Simulation summary

[hybrid DFT (HSE06)] Ta2Co3Al3 (P-4m2), Ga substituting for Co (next to 4 Al, 4 Co and 4 Ta), 1 in 12: density of states within about 0.4 eV of the Fermi energy = 0.248 states/eV per atom, spin polarisation near the Fermi level = -17.29 %, M_tot per cell = 24.39 μB, maximum site-projected spin moment = 2.287 μB